First-principles data

## RuAl (Pm-3m), free-standing 0.75 nm thick (100) film, 5 atomic layers, both faces Al-terminated, with 5.6 Cl atoms/nm² adsorbed in an ordered layer on the top face, 300 K, current along [010]
PBEsol on rescaled r2SCAN geometries results
remark: not checked against measurements
G_ball/W (ΔEF = -0.2 eV): 8.44 G₀/nm
G_ball/W (ΔEF = -0.1 eV): 7.37 G₀/nm
G_ball/W (ΔEF = +0.1 eV): 4.92 G₀/nm
G_ball/W (ΔEF = +0.2 eV): 5.34 G₀/nm